Relaxed structures from a DFT study of Ge on Si's site at the Si core of the Frank partial of vacancy type in SiC (P63mc)

They can include metastable forms and reference structures, such as a clean host or a free molecule. Learned potentials proposed many of the starting structures, and made any amorphous part.

The defect in the dipole's cell (C360GeSi359), relaxed in r2SCAN:
720
Lattice="15.9459 -19.0004 0.0069 16.0182 19.0004 0.1043 0 0 12.3107" pbc="T T T"
Si 19.472 -8.436 0.049
C 21.251 -8.998 0.052
C 14.195 -6.488 0.05
C 19.479 -6.548 0.073
Si 15.981 -5.93 0.069
Si 21.233 -5.867 0.075
C 16.029 -4.06 0.106
C 21.241 -4 0.099
C 10.709 -3.707 0.068
Si 17.792 -3.438 0.111
C 26.535 -3.352 0.102
Si 12.549 -3.336 0.104
C 8.989 2.864 0.12
Si 21.248 3.991 0.147
C 10.689 5.604 0.117
Si 7.117 5.746 0.066
C 16.011 5.93 0.124
C 21.276 5.852 0.106
Si 12.458 6.374 0.12
Si 17.771 6.571 0.116
C 7.127 7.654 0.065
C 12.468 8.252 0.097
C 17.769 8.464 0.091
Si 10.66 8.681 0.087
Si 15.992 9.078 0.091
C 10.664 10.562 0.066
C 17.872 -1.565 0.151
C 12.692 -1.511 0.188
Si 10.981 -0.87 0.237
Si 16.132 -0.935 0.162
Si 21.35 -0.914 0.154
C 16.126 0.93 0.195
Si 14.39 1.55 0.209
Si 19.537 1.552 0.224
C 14.294 3.409 0.164
C 19.492 3.422 0.157
Si 10.734 3.745 0.155
Si 16.032 4.056 0.154
C 11.043 0.918 0.295
C 21.274 0.916 0.305
Si 9.223 1.024 0.398
Si 6.355 0.232 1.223
C 4.492 -0.356 1.344
C 25.258 0.461 1.345
C 7.999 -3.316 1.406
C 2.629 -2.901 1.443
Si 4.457 -2.305 1.417
Si 0.789 0.324 1.423
C 16.782 -16.753 1.468
C 18.617 -14.2 1.519
C 13.232 -14.037 1.499
Si 15.031 -13.488 1.512
Si 20.406 -13.518 1.547
C 15.041 -11.57 1.542
C 9.731 -11.097 1.518
Si 13.285 -10.822 1.536
C 7.945 -8.385 1.501
Si 11.513 -8.146 1.538
C 6.165 -5.673 1.476
Si 7.97 -5.222 1.461
Si 24.228 -1.105 1.539
C 30.894 -0.306 1.536
Si 27.187 0.53 1.478
C 6.349 2.285 1.479
Si 2.664 2.878 1.468
C 20.401 -11.589 1.574
Si 18.607 -10.997 1.562
C 18.597 -9.097 1.581
C 13.265 -8.93 1.555
C 23.925 -8.747 1.6
Si 16.829 -8.457 1.577
Si 22.118 -8.306 1.596
C 16.843 -6.568 1.604
C 22.118 -6.437 1.61
C 11.519 -6.264 1.556
Si 18.608 -5.938 1.615
Si 13.339 -5.832 1.592
Si 23.866 -5.71 1.6
C 18.641 -4.065 1.645
C 13.397 -3.983 1.639
C 23.843 -3.889 1.597
Si 20.39 -3.406 1.645
Si 9.817 -3.01 1.61
Si 25.502 -2.978 1.605
C 29.123 -2.935 1.573
C 27.365 2.521 1.562
Si 29.187 3.026 1.574
Si 8.038 3.307 1.632
Si 23.877 3.803 1.578
C 8.029 5.217 1.618
C 23.932 5.649 1.588
Si 25.754 6.005 1.601
Si 9.777 6.096 1.647
Si 20.415 6.509 1.643
C 9.797 7.98 1.629
Si 7.982 8.374 1.605
C 15.124 8.421 1.635
C 20.418 8.392 1.621
Si 23.994 8.726 1.608
Si 13.33 8.939 1.632
Si 18.656 9.078 1.625
C 13.321 10.838 1.608
C 18.642 10.977 1.606
Si 11.513 11.294 1.604
Si 22.203 11.417 1.602
Si 16.859 11.633 1.604
C 11.501 13.206 1.594
C 16.843 13.555 1.582
Si 13.221 14.085 1.583
Si 18.64 14.174 1.575
Si 14.978 16.754 1.557
Si 15.181 -3.418 1.651
C 15.277 -1.554 1.699
C 20.487 -1.544 1.686
Si 13.55 -0.915 1.725
Si 18.729 -0.937 1.696
Si 16.958 1.562 1.733
C 11.68 3.32 1.706
C 16.896 3.438 1.697
C 22.092 3.36 1.69
Si 13.411 3.989 1.697
Si 18.641 4.056 1.692
C 13.372 5.84 1.663
C 18.641 5.932 1.658
Si 15.126 6.535 1.659
C 9.95 -1.179 1.804
C 13.569 0.926 1.758
C 18.695 0.928 1.753
Si 11.829 1.506 1.809
Si 22.166 1.515 1.882
C 8.764 -0.068 2.046
C 7.282 -0.558 2.611
Si 24.479 1.275 2.832
Si 7.181 -2.508 2.9
Si 3.566 0.306 2.916
C 14.04 -16.692 3.003
Si 15.873 -16.098 3.012
C 15.913 -14.173 3.046
Si 12.381 -13.297 3.043
Si 8.847 -7.847 3.04
C 8.832 -5.948 3.018
Si 5.313 -4.946 3.007
C 5.347 -3.002 2.966
C 1.719 -0.324 2.953
C 28.06 -0.27 3.04
C 3.586 2.238 2.998
Si 5.404 2.908 3.026
Si 17.712 -13.556 3.062
C 17.716 -11.637 3.093
C 12.383 -11.383 3.07
Si 15.942 -10.969 3.087
Si 21.264 -10.885 3.121
Si 10.637 -10.567 3.06
C 15.935 -9.074 3.109
C 21.252 -8.997 3.129
C 10.6 -8.676 3.07
Si 14.178 -8.366 3.101
Si 19.473 -8.435 3.126
Si 24.799 -8.042 3.141
C 14.195 -6.488 3.128
C 19.48 -6.547 3.15
C 24.8 -6.17 3.139
Si 15.981 -5.93 3.147
Si 10.661 -5.57 3.095
Si 26.524 -5.272 3.136
C 10.709 -3.707 3.145
Si 22.989 -3.317 3.136
C 26.495 -3.341 3.136
Si 28.162 -2.336 3.102
C 23.154 -1.42 3.11
Si 29.961 0.355 3.072
C 24.697 3.094 3.094
Si 26.543 3.326 3.111
C 5.383 4.871 3.079
C 26.601 5.248 3.135
Si 7.117 5.746 3.144
Si 23.074 6.332 3.139
C 7.127 7.654 3.142
C 23.077 8.206 3.145
C 10.663 10.56 3.144
C 21.305 10.848 3.143
C 15.976 10.98 3.147
Si 14.176 11.55 3.143
Si 19.539 11.587 3.141
C 14.151 13.491 3.124
C 19.53 13.508 3.119
Si 15.931 14.187 3.118
C 15.908 16.117 3.097
Si 17.73 16.751 3.084
Si 21.235 -5.867 3.153
C 16.028 -4.06 3.184
C 21.251 -4 3.173
Si 17.791 -3.438 3.19
Si 12.548 -3.336 3.182
C 17.871 -1.565 3.229
Si 16.132 -0.935 3.24
Si 21.358 -0.914 3.229
C 8.989 2.864 3.197
C 14.294 3.409 3.241
C 19.493 3.422 3.235
Si 10.734 3.745 3.232
Si 21.248 3.991 3.225
Si 16.032 4.056 3.232
C 10.689 5.603 3.194
C 16.011 5.929 3.202
C 21.276 5.852 3.184
Si 12.458 6.373 3.197
Si 17.771 6.571 3.194
C 12.469 8.252 3.175
C 17.769 8.463 3.169
Si 10.66 8.679 3.165
Si 21.322 8.958 3.156
Si 15.992 9.077 3.169
C 12.691 -1.511 3.265
Si 10.98 -0.87 3.314
C 16.126 0.93 3.272
Si 14.39 1.55 3.287
Si 19.539 1.551 3.301
C 11.043 0.918 3.373
C 21.276 0.916 3.382
Si 9.223 1.024 3.476
Si 6.355 0.232 4.3
C 4.493 -0.356 4.421
C 25.258 0.46 4.423
C 16.782 -16.753 4.545
Si 7.97 -5.222 4.539
C 7.999 -3.316 4.484
C 2.631 -2.901 4.521
Si 4.458 -2.305 4.494
Si 0.789 0.324 4.501
Si 2.664 2.878 4.546
C 18.617 -14.2 4.597
C 13.232 -14.037 4.577
Si 15.031 -13.488 4.59
Si 20.406 -13.518 4.625
C 15.041 -11.57 4.62
C 9.73 -11.097 4.595
Si 18.607 -10.997 4.639
Si 13.285 -10.822 4.613
C 13.265 -8.93 4.632
C 7.945 -8.385 4.578
Si 11.513 -8.146 4.616
C 11.519 -6.264 4.634
C 6.165 -5.673 4.553
C 29.113 -2.935 4.644
Si 24.228 -1.105 4.617
C 30.893 -0.307 4.613
Si 27.186 0.531 4.555
C 6.349 2.285 4.557
C 27.365 2.521 4.639
Si 14.975 16.754 4.631
C 20.401 -11.588 4.652
C 18.598 -9.097 4.659
C 23.925 -8.748 4.679
Si 16.829 -8.457 4.655
Si 22.118 -8.307 4.674
C 16.843 -6.568 4.682
C 22.117 -6.438 4.688
Si 18.609 -5.937 4.692
Si 13.338 -5.832 4.669
Si 23.866 -5.712 4.679
C 18.645 -4.064 4.721
C 13.396 -3.983 4.716
C 23.843 -3.891 4.676
Si 15.18 -3.418 4.728
Si 20.395 -3.405 4.72
Si 9.817 -3.01 4.688
Si 25.498 -2.979 4.67
Si 29.187 3.026 4.652
Si 8.038 3.307 4.71
Si 23.877 3.801 4.655
C 8.029 5.217 4.696
C 23.932 5.648 4.666
C 13.372 5.84 4.741
C 18.641 5.932 4.736
Si 25.754 6.005 4.678
Si 9.777 6.096 4.725
Si 15.126 6.535 4.736
Si 20.415 6.51 4.721
C 9.797 7.979 4.706
Si 7.982 8.373 4.684
C 15.124 8.422 4.712
C 20.418 8.392 4.699
Si 23.994 8.726 4.686
Si 13.33 8.939 4.709
Si 18.656 9.078 4.703
C 13.32 10.839 4.686
C 18.643 10.976 4.684
Si 11.512 11.295 4.68
Si 22.203 11.417 4.679
Si 16.859 11.633 4.681
C 11.498 13.21 4.667
C 16.844 13.555 4.66
Si 13.22 14.085 4.658
Si 18.64 14.174 4.653
C 15.276 -1.554 4.776
C 20.49 -1.544 4.762
Si 13.55 -0.915 4.803
Si 18.731 -0.937 4.772
C 13.568 0.926 4.835
C 18.696 0.927 4.83
Si 16.959 1.562 4.81
C 11.68 3.321 4.784
C 16.896 3.438 4.774
C 22.092 3.36 4.768
Si 13.411 3.989 4.775
Si 18.641 4.056 4.769
C 9.95 -1.179 4.882
Si 11.828 1.506 4.886
Si 22.167 1.515 4.96
C 8.764 -0.068 5.124
C 7.282 -0.558 5.689
Si 24.478 1.276 5.908
C 5.347 -3.002 6.044
Si 7.181 -2.508 5.978
C 1.719 -0.324 6.03
Si 3.566 0.306 5.994
C 14.04 -16.692 6.081
Si 15.873 -16.098 6.09
C 15.913 -14.173 6.124
Si 17.712 -13.556 6.139
Si 12.382 -13.297 6.121
C 12.383 -11.383 6.148
Si 10.637 -10.567 6.137
C 10.6 -8.676 6.148
Si 8.847 -7.847 6.117
C 8.832 -5.948 6.096
Si 5.313 -4.946 6.085
C 28.059 -0.27 6.116
Si 29.961 0.355 6.149
C 3.586 2.238 6.076
Si 5.404 2.908 6.104
C 17.716 -11.637 6.171
Si 15.942 -10.969 6.164
Si 21.264 -10.885 6.199
C 15.935 -9.074 6.186
C 21.252 -8.997 6.207
Si 14.178 -8.366 6.178
Si 19.473 -8.435 6.204
Si 24.799 -8.042 6.219
C 14.195 -6.488 6.206
C 19.48 -6.547 6.228
C 24.8 -6.17 6.217
Si 15.981 -5.93 6.224
Si 21.235 -5.866 6.231
Si 10.661 -5.57 6.173
Si 26.524 -5.272 6.211
C 10.709 -3.707 6.223
Si 22.989 -3.317 6.214
C 26.495 -3.341 6.199
Si 28.161 -2.336 6.175
C 23.154 -1.42 6.188
C 24.698 3.094 6.172
Si 26.543 3.326 6.188
C 5.383 4.871 6.157
C 26.601 5.248 6.213
Si 7.117 5.746 6.222
Si 23.074 6.332 6.216
C 7.127 7.654 6.22
C 23.077 8.206 6.223
C 17.769 8.463 6.246
Si 10.66 8.679 6.242
Si 21.322 8.958 6.233
Si 15.992 9.077 6.246
C 10.663 10.56 6.22
C 21.305 10.848 6.221
C 15.976 10.98 6.224
Si 14.176 11.55 6.22
Si 19.539 11.587 6.219
C 14.151 13.491 6.199
C 19.53 13.508 6.197
Si 15.931 14.187 6.194
C 15.908 16.117 6.171
Si 17.73 16.751 6.16
C 16.028 -4.06 6.26
C 21.251 -4 6.25
Si 17.791 -3.438 6.265
Si 12.548 -3.336 6.26
C 17.871 -1.565 6.305
C 12.691 -1.511 6.343
Si 16.132 -0.935 6.317
Si 21.357 -0.914 6.306
C 16.126 0.93 6.35
C 8.989 2.864 6.275
C 14.294 3.409 6.319
C 19.493 3.422 6.312
Si 10.734 3.745 6.31
Si 21.248 3.991 6.302
Si 16.032 4.056 6.309
C 10.689 5.603 6.272
C 16.011 5.929 6.279
C 21.276 5.852 6.262
Si 12.458 6.373 6.275
Si 17.771 6.571 6.271
C 12.469 8.252 6.253
Si 10.98 -0.87 6.392
Si 14.39 1.55 6.364
Si 19.539 1.551 6.379
C 11.043 0.918 6.45
C 21.276 0.916 6.46
Si 9.223 1.024 6.554
Si 6.355 0.232 7.378
C 4.492 -0.356 7.499
C 25.257 0.461 7.501
C 16.782 -16.753 7.623
C 6.165 -5.673 7.631
Si 7.97 -5.222 7.617
C 7.999 -3.316 7.561
C 2.629 -2.901 7.598
Si 4.457 -2.305 7.572
Si 0.789 0.324 7.579
Si 27.186 0.531 7.633
C 6.349 2.286 7.634
Si 2.664 2.878 7.623
C 18.617 -14.2 7.674
C 13.232 -14.037 7.655
Si 15.031 -13.488 7.667
Si 20.406 -13.518 7.703
C 15.041 -11.57 7.697
C 20.401 -11.589 7.729
C 9.731 -11.097 7.673
Si 18.607 -10.997 7.717
Si 13.285 -10.822 7.691
C 18.597 -9.097 7.736
C 13.265 -8.93 7.71
Si 16.829 -8.457 7.732
C 7.945 -8.385 7.656
Si 11.513 -8.146 7.694
C 11.519 -6.264 7.712
Si 13.339 -5.832 7.747
Si 25.501 -2.978 7.735
C 29.122 -2.935 7.714
Si 24.228 -1.104 7.694
C 30.894 -0.306 7.69
C 27.365 2.521 7.717
Si 29.187 3.026 7.729
Si 23.877 3.803 7.731
C 23.932 5.649 7.743
C 11.501 13.206 7.739
C 16.843 13.555 7.738
Si 13.221 14.085 7.733
Si 18.64 14.174 7.731
Si 14.978 16.754 7.705
C 23.925 -8.747 7.757
Si 22.118 -8.306 7.752
C 16.842 -6.568 7.759
C 22.118 -6.437 7.766
Si 18.608 -5.938 7.769
Si 23.866 -5.71 7.757
C 18.641 -4.065 7.797
C 13.397 -3.983 7.794
C 23.843 -3.888 7.755
Si 15.181 -3.418 7.805
Si 20.389 -3.406 7.795
Si 9.817 -3.01 7.765
C 20.486 -1.544 7.837
Si 18.728 -0.937 7.849
Si 8.038 3.307 7.788
C 22.092 3.361 7.845
Si 18.641 4.056 7.847
C 8.029 5.217 7.774
C 13.372 5.84 7.819
C 18.641 5.932 7.814
Si 25.754 6.005 7.756
Si 9.777 6.096 7.803
Si 15.126 6.535 7.814
Si 20.415 6.51 7.799
C 9.797 7.98 7.784
Si 7.982 8.374 7.761
C 15.124 8.421 7.79
C 20.418 8.392 7.777
Si 23.994 8.726 7.763
Si 13.33 8.939 7.787
Si 18.656 9.078 7.781
C 13.321 10.838 7.763
C 18.642 10.977 7.761
Si 11.513 11.295 7.755
Si 22.203 11.417 7.757
Si 16.859 11.633 7.759
C 15.277 -1.554 7.854
Si 13.55 -0.915 7.88
C 13.569 0.926 7.913
C 18.695 0.928 7.907
Si 16.958 1.562 7.888
C 11.68 3.32 7.861
C 16.896 3.439 7.852
Si 13.411 3.989 7.853
C 9.95 -1.179 7.96
Si 11.829 1.506 7.964
Si 22.165 1.516 8.038
C 8.764 -0.068 8.202
C 7.282 -0.558 8.766
Si 24.477 1.282 8.983
C 5.346 -3.002 9.122
Si 7.181 -2.508 9.055
C 1.718 -0.324 9.108
Si 3.566 0.306 9.071
C 14.04 -16.692 9.159
Si 15.873 -16.098 9.168
C 15.913 -14.173 9.201
Si 17.712 -13.556 9.217
Si 12.382 -13.296 9.199
C 17.716 -11.637 9.248
C 12.383 -11.383 9.225
Si 15.942 -10.969 9.242
Si 10.637 -10.567 9.215
C 10.6 -8.676 9.226
Si 8.847 -7.847 9.195
C 8.833 -5.948 9.174
Si 5.313 -4.946 9.162
C 26.534 -3.352 9.233
Si 28.173 -2.338 9.244
C 28.06 -0.271 9.193
Si 29.961 0.356 9.227
C 3.586 2.238 9.154
Si 5.404 2.908 9.182
C 24.698 3.098 9.248
C 5.383 4.871 9.235
Si 17.729 16.751 9.239
Si 21.264 -10.886 9.277
C 15.935 -9.074 9.264
C 21.251 -8.998 9.285
Si 14.178 -8.366 9.256
Si 19.472 -8.436 9.282
Si 24.799 -8.039 9.296
C 14.195 -6.488 9.283
C 19.479 -6.548 9.305
C 24.803 -6.166 9.294
Si 15.981 -5.93 9.302
Si 21.233 -5.867 9.308
Si 10.661 -5.57 9.25
Si 26.529 -5.27 9.284
C 16.029 -4.06 9.338
C 21.241 -4 9.324
C 10.709 -3.707 9.301
Si 17.792 -3.438 9.343
Si 12.549 -3.336 9.337
Si 22.977 -3.319 9.29
C 23.146 -1.418 9.262
Si 26.544 3.326 9.266
C 26.601 5.249 9.29
C 10.689 5.604 9.35
Si 7.117 5.746 9.3
C 21.276 5.852 9.34
Si 23.074 6.332 9.294
Si 17.771 6.572 9.349
C 7.127 7.654 9.298
C 23.077 8.206 9.301
C 12.468 8.252 9.33
C 17.769 8.464 9.324
Si 10.66 8.681 9.32
Si 21.321 8.958 9.311
Si 15.992 9.078 9.324
C 10.664 10.562 9.298
C 21.304 10.848 9.298
C 15.975 10.981 9.302
Si 14.175 11.551 9.298
Si 19.539 11.587 9.296
C 14.149 13.493 9.277
C 19.529 13.508 9.274
Si 15.93 14.188 9.273
C 15.905 16.117 9.25
C 17.872 -1.565 9.384
C 12.691 -1.511 9.421
Si 16.132 -0.935 9.395
Si 21.349 -0.914 9.381
C 16.126 0.93 9.427
Si 14.39 1.55 9.442
C 8.989 2.864 9.353
C 14.294 3.409 9.397
C 19.492 3.422 9.39
Si 10.734 3.745 9.388
Si 21.248 3.991 9.38
Si 16.032 4.056 9.387
C 16.011 5.93 9.357
Si 12.458 6.374 9.353
Si 10.98 -0.87 9.47
C 11.043 0.918 9.528
C 21.273 0.916 9.537
Si 19.537 1.552 9.456
Si 9.223 1.024 9.631
Si 6.355 0.232 10.456
C 7.999 -3.316 10.639
Si 4.457 -2.305 10.65
C 4.492 -0.356 10.577
C 25.253 0.469 10.579
C 16.782 -16.753 10.701
C 13.232 -14.038 10.732
Si 15.031 -13.488 10.745
C 7.945 -8.385 10.734
C 6.165 -5.673 10.709
Si 7.97 -5.222 10.694
C 2.629 -2.901 10.676
Si 0.789 0.324 10.656
Si 27.187 0.528 10.711
C 6.349 2.285 10.712
Si 2.664 2.878 10.701
C 18.617 -14.2 10.752
Si 20.406 -13.518 10.78
C 15.041 -11.57 10.775
C 20.401 -11.589 10.807
C 9.73 -11.097 10.751
Si 18.607 -10.997 10.794
Si 13.285 -10.822 10.769
C 18.597 -9.097 10.814
C 13.265 -8.93 10.787
C 23.925 -8.747 10.834
Si 16.829 -8.457 10.81
Si 22.117 -8.307 10.829
Si 11.514 -8.146 10.771
C 16.842 -6.568 10.837
C 22.115 -6.441 10.844
C 11.519 -6.264 10.789
Si 18.608 -5.938 10.847
Si 13.339 -5.832 10.825
Si 23.863 -5.711 10.834
C 23.793 -3.9 10.832
Si 9.817 -3.01 10.843
Ge 25.51 -2.914 10.826
C 29.113 -2.934 10.799
Si 24.181 -1.061 10.774
C 30.893 -0.306 10.769
C 27.364 2.52 10.794
Si 29.187 3.026 10.807
Si 23.877 3.803 10.809
C 23.932 5.649 10.821
Si 25.754 6.005 10.834
Si 7.982 8.374 10.839
Si 23.994 8.726 10.841
C 13.32 10.841 10.841
C 18.642 10.977 10.839
Si 11.511 11.299 10.835
Si 22.202 11.417 10.835
Si 16.859 11.633 10.837
C 11.498 13.216 10.822
C 16.842 13.556 10.815
Si 13.219 14.087 10.813
Si 18.639 14.174 10.808
Si 14.974 16.755 10.786
C 18.642 -4.065 10.876
C 13.397 -3.983 10.872
Si 15.181 -3.418 10.883
Si 20.391 -3.406 10.876
C 15.277 -1.554 10.932
C 20.488 -1.544 10.917
Si 18.729 -0.937 10.928
Si 8.038 3.307 10.865
C 11.68 3.32 10.939
C 16.896 3.438 10.93
C 22.092 3.36 10.923
Si 13.411 3.989 10.93
Si 18.641 4.056 10.924
C 8.029 5.218 10.851
C 13.372 5.84 10.897
C 18.641 5.932 10.891
Si 9.777 6.096 10.88
Si 15.126 6.536 10.892
Si 20.415 6.51 10.876
C 9.797 7.98 10.862
C 15.124 8.422 10.868
C 20.418 8.392 10.854
Si 13.329 8.941 10.864
Si 18.656 9.078 10.858
C 9.95 -1.179 11.038
Si 13.55 -0.915 10.958
C 13.569 0.926 10.991
C 18.695 0.928 10.985
Si 11.829 1.506 11.042
Si 16.958 1.562 10.966
Si 22.162 1.515 11.115
C 8.764 -0.068 11.279
C 7.282 -0.558 11.844
Si 7.181 -2.508 12.133
Si 3.566 0.306 12.149
Si 24.48 1.282 12.069
C 14.04 -16.692 12.236
Si 15.873 -16.098 12.245
Si 5.313 -4.946 12.24
C 5.346 -3.002 12.2
C 1.718 -0.324 12.185
C 3.586 2.238 12.231
C 15.913 -14.173 12.279
Si 17.712 -13.556 12.295
Si 12.382 -13.297 12.276
C 17.716 -11.637 12.326
C 12.383 -11.383 12.303
Si 15.942 -10.97 12.32
Si 10.637 -10.567 12.293
C 15.935 -9.074 12.342
C 10.6 -8.676 12.303
Si 14.178 -8.366 12.334
Si 8.847 -7.847 12.273
C 8.833 -5.948 12.251
Si 10.661 -5.57 12.328
Si 28.173 -2.338 12.344
C 23.146 -1.42 12.348
C 28.061 -0.271 12.274
Si 29.961 0.355 12.305
Si 5.404 2.908 12.259
C 24.697 3.098 12.328
Si 26.544 3.326 12.344
C 5.383 4.871 12.312
C 15.905 16.117 12.329
Si 17.729 16.751 12.316
Si 21.264 -10.886 12.355
Si 24.799 -8.039 12.374
C 24.803 -6.167 12.371
Si 26.529 -5.271 12.374
Si 22.977 -3.32 12.372
C 26.601 5.248 12.368
Si 23.074 6.332 12.372
C 23.077 8.206 12.378
Si 21.322 8.958 12.389
C 21.304 10.848 12.376
C 15.975 10.981 12.38
Si 14.175 11.551 12.376
Si 19.539 11.587 12.374
C 14.149 13.493 12.356
C 19.529 13.508 12.352
Si 15.93 14.188 12.351
